Crystal; Space group; Functional; Remark; Calculated k-mesh bandgap (can be wider than the actual bandgap, values under 0.1 eV given as 0) [eV]
orthorhombic B2 C1 Mn1 W3; #63; PBE; -; 0.00
orthorhombic holmium dysprosium manganese phosphide (Ho3DyMn4P4); #59; PBE; 4f levels left out; 0.00
hexagonal cesium potassium cobalt oxide (Cs3K3CoO4); #186; r2SCAN; -; 0.17
Na2ZnMnF7; Imma; r2SCAN; -; 0.56